First-principles data

antifluorite Li2S [Fm-3m], +3.6% biaxial strain in the (110) plane, other dimensions held by revPBE+D3(BJ) → energy difference ΔE with respect to the unstrained lattice 12.76 meV/atom, mean in-plane normal stress in the tension-positive convention 3.788 GPa
CoIr2Ru2 [R3m], +4.5% uniaxial strain along [0001], other dimensions held by PET-OMat-S (machine-learned potential) → energy difference ΔE with respect to the unstrained lattice 41.39 meV/atom, uniaxial stress (tension positive) 20.18 GPa
Si3Ge2Sn [Imm2], +1.2% biaxial strain in the (001) plane by PBEsol → energy difference ΔE with respect to the unstrained lattice 2.543 meV/atom, mean in-plane normal stress in the tension-positive convention 1.499 GPa
ordered Ge0.5Si0.5O2 [Cmmm], -0.75% biaxial strain in the (001) plane by rigid-ion Morse (force field) → energy difference ΔE with respect to the unstrained lattice 1.536 meV/atom, mean in-plane normal stress in the tension-positive convention -3.748 GPa
Al4NiCo2Ir [Pmmm], -2.25% biaxial strain in the (001) plane, other dimensions held by MACE-MPA-0 (machine-learned potential) → energy difference ΔE with respect to the unstrained lattice 18.69 meV/atom, mean in-plane normal stress in the tension-positive convention -11.57 GPa
CuAl2 [I4/mmm], +2% uniaxial strain along [100] by EAM (force field) → energy difference ΔE with respect to the unstrained lattice 3.227 meV/atom, uniaxial stress (tension positive) 3.781 GPa
ordered Mg0.5Zn0.5O [P3m1], -1% biaxial strain in the (0001) plane by LAK → energy difference ΔE with respect to the unstrained lattice 1.806 meV/atom, mean in-plane normal stress in the tension-positive convention -2.255 GPa
B3 AlAs, +4.5% shear strain between [110] and [001] by PBEsol → energy difference ΔE with respect to the unstrained lattice 7.446 meV/atom, shear stress component 2.310 GPa
Sn3TiS4Se4 [P3m1], -1% uniaxial strain along [0001] by PBE+D3(BJ) → energy difference ΔE with respect to the unstrained lattice 0.394 meV/atom, uniaxial stress (tension positive) -0.347 GPa
GaCuSiO4 [Cc], -1.5% biaxial strain in the (001) plane by PBE → energy difference ΔE with respect to the unstrained lattice 2.572 meV/atom, mean in-plane normal stress in the tension-positive convention -2.402 GPa
osbornite (TiN), +1% biaxial strain in the (110) plane by GFN1-xTB (tight binding) → energy difference ΔE with respect to the unstrained lattice 2.445 meV/atom, mean in-plane normal stress in the tension-positive convention 3.856 GPa
SnSSe [C2/m], +1% uniaxial strain along [010] by PBE+D3(BJ) → energy difference ΔE with respect to the unstrained lattice 0.728 meV/atom, uniaxial stress (tension positive) 0.954 GPa